- NiSr2BaO4 in C2/c, #15, under 5 GPa: PBEsol V/N 15.2 A^3/atom
- strontium thioaluminate in I422, #97, same cell size and shape as BaAl2S4: SG4 (remark: without LO-TO splitting) top zone-centre optical mode 500 1/cm